1. ZnTiO₃ (10-14) [R-3]/InGaAs₂ (100) [P-4m2] [zincblende (110)] heterostructure: r²SCAN+rVV10 with HSE06 band edges band offset VBM(ZnTiO₃) − VBM(InGaAs₂) -3.26 eV, band offset CBM(ZnTiO₃) − CBM(InGaAs₂) 0.947 eV
2. R-3m TlBiTe2(0001) on P63/mmc MoSe2(0001): r²SCAN+rVV10 with HSE06 band edges band offset VBM(TlBiTe₂) − VBM(MoSe₂) 0.916 eV, band offset CBM(TlBiTe₂) − CBM(MoSe₂) -0.289 eV
3. Au (111) bonded to Ta₂C (0001): r²SCAN+rVV10 separation work 4.22 J/m2, vertical distance across the interface 2.18 Å
4. Cu (110) [Fm-3m]/IrF₃ (01-12) [R-3c] interface, lattice match 3: r²SCAN+rVV10 shortest interatomic distance across the interface 2.02 Å, interface dipole barrier -2.90 eV